Calculated properties

interstitial H in amorphous In-W-O with an In/W atomic ratio of 5/1, sample #4, 165 atoms | DD-PBE0 (remark: a learned potential made the glass; the activation energy is too high, to judge by measurements on In-Ga-Zn oxides) | migration energy for long-range transport measured from the global-minimum site, charge state +1: 1.37 eV
interstitial hydrogen in amorphous SnO2, sample #2, 156 atoms | DD-PBE0 (remark: a learned potential made the glass; the activation energy is too high, to judge by measurements on In-Ga-Zn oxides) | migration energy for long-range transport measured from the global-minimum site, charge state +1: 1.64 eV
interstitial H in amorphous In-Sn-Zn oxide (In:Sn:Zn = 1:1:1), 150-atom sample no. 5 | HSE (remark: a learned potential made the glass; the activation energy is too high, to judge by measurements on In-Ga-Zn oxides) | migration energy for long-range transport measured from the global-minimum site, charge state +1: 1.55 eV
interstitial H in amorphous Sn-Zn oxide (Sn:Zn = 1:2), 154-atom sample no. 1 | HSE (remark: a learned potential made the glass; the activation energy is too high, to judge by measurements on In-Ga-Zn oxides) | migration energy for long-range transport measured from the global-minimum site, charge state +1: 1.29 eV